First-principles data

optB88-vdW run on hexagonal HfMoN₃Zr in P6₃mc finished: density of states within about 0.4 eV of the Fermi level = 0.469 states/eV per atom
r2SCAN meta-GGA run on trigonal Ag₃Al₂Cu in P3m1 finished: density of states within about 0.2 eV of the Fermi level = 0.247 states/eV per atom
PET-OMat-S (machine-learned potential) run on monoclinic Ag₃CuIn₂ in Pm, +0.75% shear strain between [001] and [010] finished: lowest optical phonon at the zone centre (negative if imaginary) = 44.80 cm⁻¹
DFT-LDA run on BCl in P42/nmc, at 0.5 GPa finished: theoretical smallest direct gap = 2.633 eV
DFT (PBEsol) run on rhombohedral As₂LaTa in R3̄m finished: volume = 21.8 Å³/atom
rev-vdW-DF2 run on monoclinic Mo₂Si₄TaTi in Pm finished: density of states within about 0.2 eV of the Fermi level = 0.507 states/eV per atom
PET-OMAD-S (machine-learned potential) run on rhombohedral GeSiSn₂ in R3m finished: shear modulus (Hill average) = 27.84 GPa, Young's modulus (Hill average) = 71.30 GPa, elastic constant C11 = 96.22 GPa, elastic constant C12 = 35.91 GPa, elastic constant C13 = 30.29 GPa, elastic constant C33 = 101.7 GPa
rMS-RPBEl run on Ag2CdSiSe4 in I-42m finished: formation energy = -0.28 eV/atom
r2SCAN+D3(BJ)-ATM run on orthorhombic AgNaRb₂Se₄Ti in C222 finished: formation energy = -1.24 eV/atom
HSE06 hybrid DFT run on AuRhIn2 in P4/mmm finished: formation energy = -0.34 eV/atom
SevenNet-l3i5 (machine-learned potential) run on orthorhombic Cd₄SSe₂Te in Cmmm finished: formation energy = -0.42 eV/atom
PET-OMAD-S (machine-learned potential) run on orthorhombic AuPtRhZr in Pmmm finished: volume = 16.0 Å³/atom
HLE16 run on zinc(II) selenide, at 0.5 GPa finished: mean electronic relative permittivity = 5.121, long-wavelength refractive index (mean over directions) = 2.263, birefringence (extraordinary less ordinary index) = 0.000 [measured: ZnSe (F-43m) at ambient pressure: refractive index 2.44 (at 2300 nm); ZnSe (cubic, F-43m) at ambient pressure: electronic permittivity 5.9]
DFT-LDA run on AlAsO4 in P2/c finished: theoretical band gap = 2.45 eV
HSE06 hybrid DFT run on tetragonal F₂FeO₂Sr₂ in I4/mmm, -3.6% uniaxial strain along [110], other dimensions held (remark: doubtful) finished: theoretical band gap = 1.65 eV
HSE06+D3 run on SiCl4 in I-43m finished: theoretical smallest direct gap = 7.675 eV